{"formula": "trigonal Al2Ru3Ti", "sg": "P-3m1", "xc": "r²SCAN", "DOS within ~0.2 eV of EF [states/eV per atom]": 0.555, "free-carrier plasma energy averaged over all directions [eV]": 4.634, "in-plane Drude plasma frequency [eV]": 4.827, "intraband plasma energy for polarisation parallel to the c axis [eV]": 4.221, "product of resistivity and electron mean free path, averaged over directions [10⁻¹⁶ Ω m²]": 10.94, "in-plane ρ0 × λ (⊥ c) [10⁻¹⁶ Ω m²]": 10.40}
{"formula": "SrZn2Sb2", "sg": "P-3m1", "case": "on the lattice of CaZn2Sb2", "xc": "LDA", "DOS within ~0.2 eV of EF [states/eV per atom]": 0.047}